Calculations on the gas-phase dissociation GeO(OH)⁻ → GeO⁻ + OH with ωB97M-V//ωB97X-D3(BJ) (remark: not checked against measurements) yield a dissociation energy at 0 K of 4.38 eV. With ωB97M-V//ωB97X-D3(BJ), we obtain for the gas-phase dissociation CF2ICF2I⁺ (rearranged) → CF2ICFI + F⁺ (parent molecule: tetrafluoro-1,2-diiodoethane) (remark: not checked against measurements) a dissociation energy at 0 K of 12.74 eV. Calculations on the Cl⁻ + Te(NH$_2$) dissociation channel of isolated TeCl(NH$_2$)⁻ with ωB97M-V//ωB97X-D3(BJ) (remark: not checked against measurements) yield a dissociation energy at 0 K of 0.65 eV. With ωB97M-V//ωB97X-D3(BJ), we obtain for the gas-phase fragmentation of SbBr$_2$(NH$_2$)⁺ to Br⁺ and neutral SbBr(NH$_2$) (remark: not checked against measurements) a dissociation energy at 0 K of 5.28 eV.